Compound  Symmetry  System  Functional  Result
RuW2HfO8  Cmm2  -  DFT-r2SCAN  mean atomic volume 11.4 Å³ per atom
CuHf4P  P4/mcc  -  HSE12s  DOS within ~0.4 eV of EF 0.679 states/eV per atom
NaAgTl2F6  R3  -  DD-PBE0  calculated largest spacing between adjacent energy levels near the Fermi level 5.426 eV; calculated highest occupied to lowest unoccupied eigenvalue gap 5.426 eV
VTi2O6  C222  palladium on the vanadium site (Pd(V)), 1 in 4  DFT-PBEsol  substitution energy 4.99 eV
Cd2MgSe3(010) slab  Imm2  19.2 Å film  PBEsol+D3(BJ)  electron affinity 4.63 eV
SnTiLaO6  I-4  -  DFT-r2SCAN  mass density 5.463 g/cm³; average nearest-neighbor distance 2.013 Å; a-axis lattice constant 5.529 Å; unit-cell parameter c 7.983 Å; average distance between Ti and its 6 nearest neighbours 1.945 Å; average distance between Sn and its 6 nearest neighbours 2.041 Å
ZnZr2N  Cmcm  -  DFT-r2SCAN  mean atomic volume 15.6 Å³ per atom
AlAuNiZr  -  (10-10) slab, about 11 Å thick  DFT-PBEsol  DOS within ~0.2 eV of EF 0.645 states/eV per atom